Computed values

crystal; symmetry; case; theory; remark; ordinary weak-field Hall coefficient at 295 K (negative if electron-like) [×10⁻¹⁰ m³/C]
cubic Laves phase LuIr2; -; r2SCAN structure; PBEsol + Boltzmann transport with a constant mean free path; "the same calculation in r2SCAN missed its lab check; the mean Hall coefficient's sign depends on the scattering that is assumed"; 3.67
intermetallic Li2RhAl; #216; r2SCAN structure; r2SCAN + SOC + Boltzmann transport with a constant mean free path; "the same calculation in r2SCAN missed its lab check; the mean Hall coefficient's sign depends on the scattering that is assumed"; -0.234